Calculated properties

ordered LaZnIn₀.₅Ga₀.₅ [P3m1, #156]
functional: DFT-r2SCAN
states at the Fermi level: 0.095 per eV per atom

La₂AuZn₄Al₃ [P4̄m2, #115]
functional: DFT-r2SCAN
states at the Fermi level: 0.37 per eV per atom

La₅Y₂In₄ [P2/m, #10]
functional: DFT-r2SCAN
states at the Fermi level: 0.82 per eV per atom

WMnCo [Imma, #74]
functional: DFT-r2SCAN
states at the Fermi level: 0.57 per eV per atom